Calculated properties

Task: estimate the rev-vdW-DF2 result for cyclo[CH2CH2CH2CH2CH2CH] adsorbed on Mo(110).
Answer: shortest bond from adsorbate C to surface Mo 2.31 Å, shortest bond from adsorbate H to surface Mo 2.02 Å, C-H bond length within the adsorbate 1.16 Å and longest C-C bond length within the adsorbate 1.54 Å